Computed values

formula	symmetry	functional	result	experiment
KN3	C2/m, No. 12	r2SCAN+rVV10	crystal density 2.12 g/cm³; signed distance to the hull of all other phases (positive above) 24 meV/atom; energy of cohesion 4.05 eV atom⁻¹	KN3 (I4/mcm): density 2.038 g/cm³
HgMn(SCN)4	I-4	r2SCAN	crystal density 2.84 g/cm³; signed distance to the hull of all other phases (positive above) 260 meV/atom; energy of cohesion 4.60 eV atom⁻¹	-
SbNS2F6	C2/m, No. 12	HSE06	theoretical smallest direct band-gap energy Eg,dir 3.49 eV	-
Mn2OBr2	I4/mmm, No. 139	r2SCAN+U	magnetic moment per atom 0.00 μB/atom	-
Ca2TiO4	Fd-3m, No. 227	HSE06	mean atomic volume 13.4 Å³ per atom	-
Cs2SiF6	Fm-3m, No. 225	diffusion Monte Carlo on cohesion (with LDA's fixed nodes)	cohesive energy E_coh from diffusion quantum Monte Carlo 4.72 eV atom⁻¹	-
KAl(CO3)2	R-3, No. 148	r2SCAN	shear modulus of elasticity 40 GPa; E-modulus 100 GPa	-
PbBeF6	R-3, No. 148	PBEsol	crystal density 5.91 g/cm³	-
CaSbO2Br	P21/m, No. 11	r2SCANh	enthalpy of formation -2.16 eV atom⁻¹	-
SrVHO2	P4/mmm	r2SCAN	enthalpy of formation -2.28 eV atom⁻¹	-
Rh2CoSn	I4/mmm, No. 139	r2SCAN	enthalpy of formation -0.27 eV atom⁻¹	-
Rb2MnGeCl6	Fm-3m, No. 225	r2SCAN+U	enthalpy of formation -1.67 eV atom⁻¹	-
CdBeCrF4	P4/n	r2SCAN+U	crystal density 3.44 g/cm³; signed distance to the hull of all other phases (positive above) 140 meV/atom	-
SrMnF6	Fm-3m, No. 225	r2SCAN+U	mean atomic volume 18.7 Å³ per atom	-
NaCuO2	C2/m	r2SCANh	theoretical VBM–CBM gap 1.96 eV	-
TaO2Cl2	Cccm, No. 66	r2SCAN+rVV10	mean atomic volume 18.6 Å³ per atom	-